Calculated properties

compound  system  functional  remark  energy of the initial state relative to the neutral dangling bond alone and H2S in the gas [eV]  energy of the transition state relative to the neutral dangling bond alone and H2S in the gas [eV]  energy of the final state relative to the neutral dangling bond alone and H2S in the gas [eV]
SiO₂/Si₀.₇₅Ge₀.₂₅(001) strained to Si  Si dangling bond (backed by two Si and one Ge, a centre of the Pb family) near the interface, 0.9 Å into the Si0.75Ge0.25 from interface 1, total charge 0, reaction: Si• + H2S → Si-SH + H  hybrid DFT (HSE06)  one path at one site in one model; the bonds that change differ from those named; the released atom ends up bonded, not free; an end point may not be fully relaxed; not checked against measurements  0.65  1.08  0.23